Simulation summary

SnGe6Si (space group Amm2), neutral Ge-on-Sn antisite, 32-atom cell
functional: SCAN+rVV10
calculated E_gap (HOMO-LUMO): 0.000 eV

Cd₆HgS₃Te₄ (space group No. 160), neutral S monovacancy (site 3 of 3), 42-atom cell
functional: DFT-PBEsol
calculated E_gap (HOMO-LUMO): 0.000 eV

In₅GaP₄Sb₂ (space group No. 6), Pb substituting for In (site 1 of 5), 1 in 10
functional: DFT-HSE06
calculated E_gap (HOMO-LUMO): 0.000 eV

stannite copper zinc tin selenide
functional: HSEsol
calculated E_gap (HOMO-LUMO): 0.694 eV

Fe₃Al₂Si₃ (iron aluminum silicide) (space group No. 2), Ta substituting for Al (13-fold site), 1 in 8
functional: r2SCAN+rVV10
remark: doubtful
calculated E_gap (HOMO-LUMO): 0.000 eV

wurtzite-stannite Cu2ZnGeS4 (space group Pmn21), Ir substituting for Zn, 1 in 4
functional: DFT-r2SCAN
calculated E_gap (HOMO-LUMO): 0.165 eV

LiCl₂ (lithium chloride) (space group No. 2), Mg substituting for Li, 1 in 8
functional: r2SCAN0
calculated E_gap (HOMO-LUMO): 3.562 eV
total spin moment per cell: 1 Bohr magnetons
maximum local spin moment: 0.482 Bohr magnetons

WMo3S4Te4 (space group Pmm2), neutral Mo vacancy (next to 2 S), 24-atom cell
functional: DFT (LDA)
calculated E_gap (HOMO-LUMO): 0.000 eV

ordered PtSe₁.₅Te₀.₅, neutral Pt monovacancy (next to 5 Se and 1 Te) in a sheet, 24-atom cell
functional: rVV10
calculated E_gap (HOMO-LUMO): 0.000 eV

MgSc2HfN4 (space group P2/m)
functional: DFT-r2SCAN
calculated E_gap (HOMO-LUMO): 0.173 eV

Ga₂Al₄N₃P₃ (space group No. 156), neutral Ga monovacancy (3-fold site), 48-atom cell
functional: DFT-HSE06
remark: doubtful: the moment doesn't fit the electron count, so bands are partly filled on this k-mesh
calculated E_gap (HOMO-LUMO): 0.000 eV
total spin moment per cell: 2 Bohr magnetons
maximum local spin moment: 0.470 Bohr magnetons

ordered PbSe₀.₃₇₅Te₀.₆₂₅ (space group No. 25), neutral Te monovacancy (site 3 of 3), 32-atom cell
functional: RS-DDH+SOC
calculated E_gap (HOMO-LUMO): 0.086 eV

TaAs₂ (tantalum diarsenide) (space group No. 12), Zr substituting for Ta, 10% Zr
functional: DFT-HSE06
calculated E_gap (HOMO-LUMO): 0.000 eV

ordered In₀.₇₅Ga₀.₂₅As₀.₇₅Sb₀.₂₅ (space group No. 1), Al substituting for Ga, 1 in 4
functional: TM
calculated E_gap (HOMO-LUMO): 0.000 eV

RbHg₂InTe₄ (rubidium mercury indium telluride) (space group No. 23), neutral Te on the Hg site, 32-atom cell
functional: DFT (LDA)
calculated E_gap (HOMO-LUMO): 0.000 eV

ordered In₀.₇₅Ga₀.₂₅Se (space group No. 2), Si substituting for In (site 3 of 3), 1 in 12
functional: rVV10
calculated E_gap (HOMO-LUMO): 0.000 eV

ReO₂F₃ (rhenium dioxytrifluoride) (space group No. 14), Mo substituting for Re, 1 in 8
functional: r2SCANh
calculated E_gap (HOMO-LUMO): 2.873 eV
total spin moment per cell: 1 Bohr magnetons
maximum local spin moment: 0.789 Bohr magnetons

Ga₇P₅Sb₂ (space group No. 8), Zn substituting for Ga (site 3 of 7), 1 in 21
functional: DFT-HSE06
calculated E_gap (HOMO-LUMO): 0.000 eV

ZrRhAs (zirconium rhodium arsenide) (space group No. 216), neutral Zr on the Rh site, 24-atom cell
functional: RS-DDH
remark: doubtful: the moment doesn't fit the electron count, so bands are partly filled on this k-mesh
calculated E_gap (HOMO-LUMO): 0.000 eV
total spin moment per cell: 2.5 Bohr magnetons
maximum local spin moment: 0.588 Bohr magnetons

Cs₂TlTiCl₆ (cesium thallium titanium chloride) (space group No. 225)
functional: DFT-r2SCAN
remark: doubtful: the run may have ended in a false, metastable or unconverged electronic or spin state
calculated E_gap (HOMO-LUMO): 0.000 eV

Na₃NpO₄ (sodium neptunium oxide) (space group No. 69)
functional: r2SCANh
calculated E_gap (HOMO-LUMO): 0.116 eV
maximum local spin moment: 1.774 Bohr magnetons

In₃Ga₃As₄Sb₂ (space group No. 6), Se substituting for As (site 4 of 4), 1 in 8
functional: DFT-HSE06
calculated E_gap (HOMO-LUMO): 0.000 eV

In2Ga2AsSb3 (space group Pm)
functional: DFT-HSE06
calculated E_gap (HOMO-LUMO): 0.015 eV

rock salt baria, Si substituting for O, 12.5% Si
functional: DFT-PBEsol
calculated E_gap (HOMO-LUMO): 0.000 eV